1. Ba3Si4B4O17 (P-1): DFT (r2SCAN) density 4.05 g/cm3, energy above the convex hull of competing phases 43 meV/atom, cohesion energy 6.49 eV/atom
2. LiB (P63/mmc): DFT (PBE) density 1.36 g/cm3, energy above the convex hull of competing phases -11 meV/atom, cohesion energy 4.10 eV/atom, density of states at the Fermi level 0.18 per eV per atom
3. cesium tantalum sulfide CsTaS3 (Cmc2_1): r2SCAN+rVV10 density 4.94 g/cm3, energy above the convex hull of competing phases -41 meV/atom, cohesion energy 5.04 eV/atom
4. AgBi2SbO6 (R3): r2SCAN+rVV10 density 8.62 g/cm3, energy above the convex hull of competing phases 72 meV/atom, cohesion energy 4.07 eV/atom
5. potassium thorium selenide KTh2Se6 (Immm): DFT (r2SCAN) density 6.20 g/cm3, energy above the convex hull of competing phases -16 meV/atom, cohesion energy 4.80 eV/atom, density of states at the Fermi level 0.08 per eV per atom
6. Ba2CaCu2HgO6 (Hg1212): DFT (r2SCAN) density 6.41 g/cm3, energy above the convex hull of competing phases -1 meV/atom, cohesion energy 4.51 eV/atom
7. Zr2Ir3Sn (R-3m): DFT (r2SCAN) density 13.68 g/cm3, cohesion energy 6.65 eV/atom, density of states at the Fermi level 0.50 per eV per atom
8. Zr6TcSb2 (P-62m): DFT (r2SCAN) density 7.51 g/cm3, energy above the convex hull of competing phases 10 meV/atom, cohesion energy 5.64 eV/atom, density of states at the Fermi level 0.87 per eV per atom
9. iron oxide FeO2 (Fddd): r2SCAN+U density 4.16 g/cm3, energy above the convex hull of competing phases 286 meV/atom
10. PbHgF8 (P4/mbm): DFT (r2SCAN) density 6.26 g/cm3, cohesion energy 2.58 eV/atom
11. SiO2 (I-43m): DFT (PBE) density 1.72 g/cm3, energy above the convex hull of competing phases 6 meV/atom, cohesion energy 6.38 eV/atom [measured: SiO2 (hexagonal quartz-like): density = 2.65 g/cm³; SiO2 (α-tridymite): cohesive energy = 6.3675 eV per atom (0 K)]
12. Bi2Th3O6Se3 (P-3m1): DFT (r2SCAN) density 8.50 g/cm3, cohesion energy 6.07 eV/atom
13. barium iron oxide Ba4Fe4O9 (Pmmm): r2SCAN+U density 5.88 g/cm3, density of states at the Fermi level 0.04 per eV per atom
14. K2MgSn (P63/mmc): DFT (PBE) density 2.43 g/cm3, energy above the convex hull of competing phases 6 meV/atom, cohesion energy 1.77 eV/atom, density of states at the Fermi level 0.02 per eV per atom
15. WMoCr2Rh6 (Amm2): DFT (r2SCAN) density 11.96 g/cm3, cohesion energy 5.51 eV/atom, density of states at the Fermi level 0.692 per eV per atom
16. cesium zinc gold selenide CsZn2AuSe3 (P222_1): DFT (r2SCAN) density 6.09 g/cm3, energy above the convex hull of competing phases 78 meV/atom, cohesion energy 2.89 eV/atom